Computed values

reaction Ir(MeCp)(chd)* → Ir(chd)* + (MeCp)* on Ir(211) precovered with 7.7 NH per nm², 1.82 nm² cell, chd: 1,3-cyclohexadiene by RPBE//rev-vdW-DF2 (remark: the barrier may be far too high, as the path may not begin at the reactant's lowest pose; it binds differently on the clean surface) => transition-state destabilisation relative to the clean surface, both energies referenced to the gas (positive = less stable) 3.70 eV
polar orthorhombic (Pca21) HfO2 with La on 12.5% of the cation sites and compensating vacancies on 3.12% of the O sites, with the dopants filling adjacent cation planes in turn, normal to the polar phase's b axis, stress-free, Hf28La4O62 cell by DFT (PBEsol) (remark: not checked against measurements) => lattice parameter a 5.265 Å, lattice constant b 5.105 Å, unit-cell dimension along the c axis 5.119 Å
clean GaN(10-10) surface, neutral As atom on N's site, 1.32 nm² cell by rev-vdW-DF2//r2SCAN+rVV10 (remark: r2SCAN+rVV10 missed its lab check) => ΔE_seg from layer 6 to the surface layer, negative when the atom prefers the surface layer -3.11 eV, ΔE_seg(L6→L2), negative for favourable segregation -0.84 eV, segregation energy from the sixth atomic layer to the third atomic layer, negative if favourable -0.43 eV, E_seg, 6th → 4th layer (negative if favorable) -0.10 eV
α-In2Se3-type monolayer of GaInSSe2 with Se-Ga-S-In-Se stacking from the bottom, the polar form is the one with its fourfold metal below, uniform polarization reversal at fixed lattice by DFT (PBEsol) (remark: not checked against measurements) => polarisation switching barrier measured from the polar form 491.36 meV per 5-atom cell, reversed-to-polar switching barrier 9.32 meV per 5-atom cell
solid Zr(C7H15N2O)4 (C7H15N2O has SMILES CCN(C)C([O-])=NC(C)C), molecular crystal, space group P21/c, 4 formula units per primitive cell, hypothetical packing copied from the Hf analogue by rev-vdW-DF2 => average Zr–O bond length 2.219 Å, average Zr–N bond length 2.302 Å, shortest intermolecular N···H distance 2.52 Å, intermolecular d_min(H···H) 2.11 Å, shortest intermolecular O···H distance 2.48 Å
gaseous TiMeF, name: fluoro(methyl)titanium by binary-encounter-Bethe (BEB) theory on G0W0 levels//ωB97X-D3(BJ) (remark: not checked against measurements) => total electron impact ionisation cross-section at 8 eV 0.0577 Å², total electron impact ionisation cross-section at 10 eV 0.355 Å², total electron impact ionisation cross-section at 12 eV 0.870 Å², total electron impact ionisation cross-section at 15 eV 1.80 Å², total electron impact ionisation cross-section at 20 eV 3.73 Å², total electron impact ionisation cross-section at 30 eV 6.27 Å²
a-Ga-Zn-O (cation ratio Ga:Zn = 1:5), O atom (bonded to 2 Ga and 1 Zn at 1.84 to 1.94 Å), defect-free, quenched sample 7 by r2SCAN with semicore states (remark: such values missed their lab check; a learned potential made the glass) => nuclear quadrupole coupling constant C_Q of ¹⁷O 5.45 MHz
amorphous In-Ga-Zn-O (In:Ga:Zn = 1:3:6), In atom (bonded to 5 O; 3.81 Å from the defect) at an O vacancy with one H 4.2 Å away (charge -1; as H on metal; the missing O was bonded to 1 Ga and 3 Zn; the metals nearest to the vacant site are Zn at 1.4 Å, Zn at 1.4 Å, Zn at 1.6 Å, Zn at 3.4 Å and Zn at 3.4 Å) by LAK on r2SCAN geometries (remark: such values missed their lab check, which had only other elements; a learned potential made the glass; metals trap two of the electrons, and in HSE06 such forms are almost never as stable as charge +1) => C_Q (e²qQ/h) of ¹¹⁵In 214 MHz
O interstitial near the m-ZrO2(001)/a-SiO2 interface, 2.4 Å into the monoclinic ZrO2 from interface 1, bonded to 1 O at charge +2, bonded to 1 Si + 1 Zr at charge -2 by HSE06 hybrid DFT (remark: one site in one model; a metastable level; the defect moves or rebonds away from this site; this method missed its lab check) => optical level for charge -1 to -2, above the valence-band maximum of monoclinic ZrO2 3.72 eV, relaxation energy after the vertical transition from charge -1 to -2 1.71 eV, optical level for charge -2 to -1, above the valence-band maximum of monoclinic ZrO2 0.57 eV, relaxation energy after the vertical transition from charge -2 to -1 1.43 eV, 1D configuration coordinate offset ΔQ, charge states -1/-2 3.5 amu^½ Å
a-In-Zn-O (cation ratio In:Zn = 1:5), Zn atom (bonded to 4 O at 1.92 to 2.08 Å), defect-free, quenched sample 3 by LAK on r2SCAN geometries (remark: such values missed their lab check; a learned potential made the glass) => ⁶⁷Zn NQCC (C_Q) 22.5 MHz
Si(100)-(2×1):Br (one Br on each dimer atom) with 3.4 Br per nm² replaced by F, removal of one surface atom as SiF4(g), 1.18 nm² cell by HSE06//r2SCAN+rVV10 (remark: not checked against measurements; an upper bound) => E_rem, lowest value among the sites found, any ligands sourced from the surface 4.42 eV
decomposition of surface-bound MoOCl4 to surface-bound MoOCl3 and Cl on Mo(321) already carrying 7.2 Cl adatoms per nm², 1.11 nm² cell by optB88-vdW//rev-vdW-DF2 (remark: the same calculation in rev-vdW-DF2 missed its lab check on clean surfaces' barriers; the saddle has no imaginary mode on a rigid slab; the layer rearranges into a higher form than its reference, and a lower one may exist) => transition-state destabilisation relative to the clean surface, both energies referenced to the gas (positive = less stable) 4.27 eV
Si dangling bond (backed by two Si and one Ge) with added Cl near the interface of HfO2/SiO2 on Si0.5Ge0.5(001) strained to Si, 0.6 Å into the Si0.5Ge0.5 from interface 1, the upper (001) face of Si0.5Ge0.5 against SiO2 by r2SCAN meta-GGA (remark: one site in one model; the site was built around H, so may be tight; a lower structure may be missing; not checked against measurements) => defect passivation energy with a reservoir of Cl2 molecules and a mid-gap Fermi level in Si0.5Ge0.5 (negative for an exothermic reaction) -2.74 eV, reaction energy for defect + HCl → passivated defect + 1/2 H2 (negative if exothermic), Fermi level at midgap of Si0.5Ge0.5 -1.77 eV
bare monoclinic HfO2(001), N atom (bonded to 2 C and Hf; one of 2 alike) of intact adsorbed Hf(NMe2)4, coverage 0.95 per nm² by HSE06 ΔSCF on r2SCAN+rVV10 geometries (remark: its lab check passed, but had no case like this; the surface is metastable, as it has a lower form; partly dissociated, with a bond stretched by over 18%; includes a rearrangement of the slab) => EB(N 1s) (adsorbate-free surface E_vac = 0, calibrated to one experimental line) 402.74 eV
lone cesium atom on a free-standing one-layer 1T-HfS2 membrane with one missing S atom in the top face by RPBE on r2SCAN+rVV10 geometries (remark: the same calculation in r2SCAN+rVV10 missed its lab check) => binding strength at the deepest site, measured from the isolated atom (positive if bound) 2.28 eV, ΔE_min (ref. adatom on pristine sheet) 0.19 eV
the reaction SiH2Cl2* → SiH2Cl* + Cl* on Si-terminated NbSi2(10-12) precovered with 16.3 F per nm², 1.53 nm² cell by optB88-vdW//rev-vdW-DF2 (remark: the same calculation in rev-vdW-DF2 missed its lab check on clean surfaces' barriers; the surface itself rearranges; the layer rearranges into a lower form than its reference; it may split as it lands; the layer has a lower arrangement that the search missed; the barrier may be far too high, as the path may not begin at the reactant's lowest pose; counts from the reactant's rearranged layer; the top may be too high, as its layer is in a higher form than the reactant's; may include a further rebuilding of the surface) => activation energy from the adsorbed reactant 5.41 eV
α-Al2O3 (R-3c), interstitial F, charge +1, no free-carrier scattering, 1e20 defects/cm³, averaged over directions by HSE06 (partly with r2SCAN force constants) + T-matrix and Boltzmann transport (remark: the same calculation in r2SCAN missed its lab check on dopants that give free carriers; the defect's scattering is probably a little low; may not be converged in the phonon mesh) => κ_lat(200 K) 45.2 W/(m K), κ_lat(400 K) 21.0 W/(m K), κ_lat(600 K) 14.4 W/(m K)
reaction Ru(tmm)(CO)3* → Ru(tmm)(CO)2* + CO* on Al-terminated RuAl(100) precovered with 6.2 CH3 per nm², 1.61 nm² cell, tmm: trimethylenemethane by r2SCAN+rVV10//rev-vdW-DF2 (remark: the same calculation in rev-vdW-DF2 missed its lab check on clean surfaces' barriers; DFT didn't follow the whole path) => activation energy from the adsorbed reactant 1.38 eV, TS energy vs. gas-phase reactant 0.56 eV, transition-state destabilisation relative to the clean surface, both energies referenced to the gas (positive = less stable) 1.64 eV
amorphous In-Ga-Zn-O (In:Ga:Zn = 1:1:4), In atom (neighbours O at 2.15, 2.19, 2.19, 2.24 and 2.38 Å; H at 1.85 Å; nearest metal Ga at 3.10 Å; 1.85 Å from the defect) at an O vacancy holding one H (charge -1; as H on metal; the missing O was bonded to 1 In and 2 Zn; nearest metals Zn at 1.6 Å, Zn at 1.8 Å, In at 1.8 Å, Zn at 2.8 Å and In at 2.9 Å) by r2SCAN ΔSCF (remark: not checked against measurements; a learned potential made the glass; metals trap two of the electrons, and in HSE06 such forms are almost never as stable as charge +1; without the cell's charged background, about 0.2 eV higher per unit of positive charge) => In 3d chemical shift in binding energy, referenced to the average of all In sites in the defect-free film -0.13 eV
alpha-quartz SiO2 (P3221), Ge on Si's site next to interstitial H, net spin 0 μB at charge +1 and 1 μB at charge 0 by HISS + one-dimensional multiphonon theory with HSE06 coupling (remark: it has rearranged away from the named sites; one charge is never the lowest (negative U); one vibration describes it poorly; depends on where the coupling is taken; such values missed their lab check badly, and real capture can be far faster) => σp (direct multiphonon, 300 K, q = 0) 3e-24 cm²
reaction Cu(acac)* + H* → Cu* + Hacac* on Al/Cu-terminated η2-CuAl(001) (axes b < c < a), Hacac: acetylacetone (enol), acac: acetylacetonate by RPBE//rev-vdW-DF2 (remark: the saddle is only one stage's, and another may be higher; DFT didn't follow the whole path) => activation barrier from reactants adsorbed at infinite separation 1.70 eV
magnesia (MgO) (No. 225), sulfur interstitial migration, path: the lowest for long-range travel, charge 0 by r2SCAN meta-GGA (remark: a rival form or path lies close; not checked against measurements) => ΔP_min, lowest principal value of the transition-state elastic dipole tensor less the orientational average of the ground-state one (P > 0 for expansion) -10.1 eV, middle eigenvalue of ΔP = P_saddle − ⟨P_ground state⟩, with ⟨ ⟩ the average over orientations (positive for lattice expansion) -3.2 eV, max. principal value of the migration dipole tensor, transition state minus orientational average of the ground state (> 0 for expansion) 13.0 eV
disilicon dinitride oxide (Si2N2O) (No. 36), Ge_Si, charge -2 by r2SCAN meta-GGA (remark: metastable, as the same atoms form a lower defect) => O Bader charge (one atom, 1.7 Å from the defect center) -1.50 e, average Bader charge of 2 N atoms 1.8 Å from the defect center -2.16 e, N Bader charge (one atom, 2.5 Å from the defect center) -2.23 e, Si Bader charge (one atom, 2.8 Å from the defect center) 3.14 e, Si Bader charge (one atom, 2.9 Å from the defect center) 3.14 e, Si Bader charge (one atom, 3.0 Å from the defect center) 3.13 e
bare r-SnO2(110) (rutile phase), Cl atom (bonded to Sn of the surface) of reacted SiMe3Cl (split into C3H9Si (on O) and Cl (on Sn)), coverage 0.78 per nm² by r2SCAN on r2SCAN+rVV10 geometries (remark: other products may be lower) => ground-state QTAIM charge of Cl -0.60 e, final-state partial charge on Cl from Bader analysis, including the charge of the core hole 0.09 e, increase in the adsorbate's Bader electron population with the core hole (an overestimate of the charge transfer) 0.28